Ag2HgGeS2Te2 (Fmm2), neutral Hg vacancy, 32-atom cell by HSE06 => average DOS within approximately ±0.4 eV of the Fermi level 0.230 states/eV per atom
PtRu3GeSi3, (110)-oriented slab, about 11 Å thick, with Pb for the outermost Si by LDA (remark: doubtful) => average DOS within approximately ±0.2 eV of the Fermi level 0.392 states/eV per atom
Cs2PbGeSb2 (Cm) by PET-MAD-S 1.6+D3(BJ) (machine-learned potential) => ΔHf -0.39 eV per atom
orthorhombic Al2Ga2InN5 (No. 44) by HSE06 => unit-cell parameter a 3.201 Å, unit-cell parameter b 16.07 Å, c-axis lattice parameter 4.535 Å